Simulation summary

With HSE, we obtain for Si on O's site in HfO2 (Pca21) (on the 4a site with 3 Hf + 1 O neighbours at a mean 2.21 Å) a distance from the Si atom to its nearest neighbour, Hf (charge -2) of 2.40 Å and a displacement of the Si atom from the lattice site (charge -2) of 0.78 Å.